- Ag2Au2SeS [No. 6]: PET-OMat-S+D3(BJ) (machine-learned potential) (remark: doubtful: it relaxed to a cell whose proportions differ from the given one's by over 8%) highest zone-centre vibration of the computed cell 310.6 cm⁻¹, energy of mixing from AgAuS and AgAuSe in the P21/m structure 5.390 meV/atom
- TaCuAl [No. 74]: DFT (r2SCAN) lowest optical phonon at the zone centre (negative if imaginary) 119.4 cm⁻¹
- Zn5STe4 [No. 160]: hybrid DFT (HSE06) energy of formation -0.64 eV/atom
- NaHSe [P21/m]: DFT (LDA) lowest optical phonon at the zone centre (negative if imaginary) 48.70 cm⁻¹, mean electronic relative permittivity 4.353, long-wavelength refractive index (mean over directions) 2.086
- paramontroseite VO2, +2% biaxial strain in the (001) plane, other dimensions held: hybrid DFT (HSE06) (remark: doubtful) theoretical band gap 1.20 eV; vs experiment: unstrained VO2 (phase not stated): band gap 0.6 eV (approximate value)
- TiRuIr6 [No. 123]: DFT-PBEsol bulk modulus 348 GPa
- Si [No. 12], +1.5% biaxial strain in the (001) plane: SCC-DFTB (tight binding) theoretical smallest direct gap 0.907 eV; vs experiment: unstrained Si (phase not stated): smallest direct gap 3.4 eV (4.2 K, at Γ point)
- SrAuCuGe2 [No. 119], +0.75% biaxial strain in the (001) plane: DFT-PBEsol density of states within about 0.2 eV of the Fermi level 0.313 states/eV per atom, energy relative to the unstrained cell 0.802 meV/atom, mean in-plane stress, positive in tension 0.916 GPa
- Ga2Al2N3Sb [No. 5]: DFT-PBEsol lowest optical phonon at the zone centre (negative if imaginary) 113.8 cm⁻¹
- GaAl4N2P3 [I-4m2], +1.6% biaxial strain in the (001) plane, other dimensions held: DFT-PBEsol energy relative to the unstrained cell 6.596 meV/atom, mean in-plane stress, positive in tension 4.093 GPa
- CoCrF6 [R-3]: PBEsol+SOC (remark: not the ground state) net moment 0.71 μB/atom
- In2GaP3 [No. 146]: PET-OMat-S (machine-learned potential) energy of formation -0.27 eV/atom
- YRhF6 [No. 148]: SevenNet-0 (machine-learned potential) energy of formation -2.74 eV/atom
- Ta2AgF12 [No. 2]: rVV10 density of states within about 0.4 eV of the Fermi level 0.231 states/eV per atom
- ZnAl2SnN4 [No. 121]: BEEF-vdW (remark: doubtful) hole mass (harmonic mean over directions) 0.441 m_e
- HfPtPdZn [I-4m2]: DFT (r2SCAN) phonon-limited resistivity at 300 K 40.3 μΩ cm